DFT results

At the HSE level, wurtzite Al0.67Sc0.33N doped with 12.5% Y on the cation sites (zero external stress, random alloy modelled by one Al26Sc16Y6N48 SQS, no domain walls) (remark: not checked against measurements) shows an elastic constant C11 of 269 GPa, an elastic constant C12 of 148 GPa, an elastic constant C13 of 130 GPa, an elastic constant C33 of 180 GPa and an elastic constant C44 of 100 GPa. According to r²SCAN, wurtzite BeO doped with 4.17% Mg on the cation sites (zero external stress, random alloy modelled by one Be46Mg2O48 SQS, no domain walls) (remark: not checked against measurements) has an elastic constant C11 of 434 GPa, an elastic constant C12 of 126 GPa, an elastic constant C13 of 96 GPa, an elastic constant C33 of 459 GPa and an elastic constant C44 of 139 GPa. At the r2SCAN+rVV10 level, the polar Pca2₁ phase of Hf0.5Zr0.5O2 with 3.12 cat.% Mg and compensating vacancies on 1.56% of O sites (ε_biax = -2%, (111) film, one Zr16Hf15MgO63 SQS, monodomain, axes: 1 long, 3 along P (P = 0 in fluorite)) (remark: not checked against measurements) shows an elastic constant C11 of 421 GPa, an elastic constant C22 of 407 GPa, an elastic constant C33 of 394 GPa, an elastic constant C23 of 138 GPa, an elastic constant C13 of 136 GPa and an elastic constant C12 of 174 GPa. According to r²SCAN, wurtzite GaN with 8.33% Be and 8.33% Ge on the cation sublattice (zero external stress, random alloy modelled by one Ga40Be4Ge4N48 SQS, no domain walls) (remark: not checked against measurements) has an elastic constant C11 of 365 GPa, an elastic constant C12 of 128 GPa, an elastic constant C13 of 92 GPa, an elastic constant C33 of 393 GPa and an elastic constant C44 of 100 GPa. At the HSE level, wurtzite ZnO doped with 33.3% Cd on the cation sites (zero external stress, random alloy modelled by one Zn32Cd16O48 SQS, no domain walls) (remark: not checked against measurements) shows an elastic constant C11 of 181 GPa, an elastic constant C12 of 111 GPa, an elastic constant C13 of 99 GPa, an elastic constant C33 of 177 GPa and an elastic constant C44 of 34 GPa. At the GGA-PBEsol level, wurtzite ZnO doped with 66.7% Mg on the cation sites ((0001) film, +2% biaxial strain, one Mg32Zn16O48 SQS, single-domain) (remark: not checked against measurements) shows an elastic constant C11 of 187 GPa, an elastic constant C12 of 102 GPa, an elastic constant C13 of 100 GPa, an elastic constant C33 of 96 GPa and an elastic constant C44 of 56 GPa. At the DFT-LDA level, polar orthorhombic (Pca2_1) HfO2, La on 6.25% of cation sites, Y on 6.25% of cation sites, compensating O vacancies on 3.12% of O sites (zero external stress, one Hf28La2Y2O62 SQS supercell, one domain, index 1 for the long axis and 3 for the polar axis, pointing along P relative to fluorite) (remark: not checked against measurements) shows an elastic constant C11 of 367 GPa, an elastic constant C22 of 391 GPa, an elastic constant C33 of 394 GPa, an elastic constant C23 of 145 GPa, an elastic constant C13 of 134 GPa and an elastic constant C12 of 160 GPa. According to r²SCAN, wurtzite AlN with 8.33% In and 8.33% Y on the cation sublattice (zero external stress, random alloy modelled by one Al40In4Y4N48 SQS, no domain walls) (remark: not checked against measurements) has an elastic constant C11 of 338 GPa, an elastic constant C12 of 136 GPa, an elastic constant C13 of 109 GPa, an elastic constant C33 of 325 GPa and an elastic constant C44 of 99 GPa.